Formula & Symmetry & System & Functional & Result & measured \\
\hline
CoNiSn2 & P4/mmm & - & DFT-PBEsol & direction-averaged ρλ 10.96 10⁻¹⁶ Ω m²; (ρλ)_ab 10.10 10⁻¹⁶ Ω m²; c-axis resistivity–mean free path product 13.21 10⁻¹⁶ Ω m²; ν$_H$ 0.423; longitudinal sound velocity v$_l$ (polycrystalline) 4.147 km/s; transverse acoustic velocity v$_T$ in polycrystalline form 1.511 km/s & - \\
orthorhombic ordered Sn$_{0.75}$Si$_{0.25}$O$_2$ & Immm, orthorhombic & - & WC & computed VBM–CBM gap 1.39 eV & - \\
tetragonal AlB$_2$N$_2$P & I-4m2, tetragonal & - & DFT-PBEsol & computed lowest direct bandgap 1.100 eV & - \\
TiMoN & R3m & - & DFT-r2SCAN & lowest ω$_{opt}$(Γ) (< 0 if imaginary) 193.1 1/cm & - \\
RbLaS2 & R-3m & - & DFT-PBEsol & cell length a 4.266 Å; lattice constant c 22.64 Å; density ρ 4.028 g/cm^3; average nearest-neighbour interatomic distance 3.001 Å & a = 4.292, c = 22.89 Å (α-NaFeO2 type, X-ray diffraction) \\
rhombohedral ordered In$_{0.5}$Ga$_{0.5}$N & R3m, rhombohedral & - & DFT-PBEsol & lowest ω$_{opt}$(Γ) (< 0 if imaginary) 102.7 1/cm; mean phonon thermal conductivity κ$_{ph}$ at a temperature of 300 K 71.12 W/mK; κ$_L$ (⊥ c, 300 K) 75.37 W/mK; c-axis lattice thermal conductivity at 300 K 62.62 W/mK; mean phonon thermal conductivity κ$_{ph}$ at 300 K, excluding phonon-isotope scattering 74.50 W/mK & - \\
B1 hafnium mononitride & - & -3.6% biaxial strain in the (110) plane, other dimensions held & DFT-PBEsol & electrical resistivity at 300 K 8.4 uOhm cm & unstrained HfN (rock-salt, Fm-3m): resistivity = 33 μΩ cm (bulk, approximate) \\
BeHfSi & P63/mmc & - & PET-OMAD-S (machine-learned potential) & V/N 13.8 Å³ per atom & - \\